| formula | space group | theory | result |
|---|---|---|---|
| orthorhombic MgTlSb | Pnma | derived from perturbation theory for the dielectric response (r2SCAN) | largest principal refractive index 4.61; mean Born charge of Tl 2.26 e |
| orthorhombic BiSeBr | Pnma | derived from perturbation theory for the dielectric response (r2SCAN) | largest principal refractive index 3.25; mean Born charge of Bi 4.97 e |
| KVO3 | P4mm | derived from perturbation theory for the dielectric response (r2SCAN) | largest principal refractive index 2.80; largest principal Born charge of V 9.88 e |
| CaSbS2I | C2/m | derived from perturbation theory for the dielectric response (r2SCAN) | largest principal refractive index 2.81; mean Born charge of Sb 3.72 e |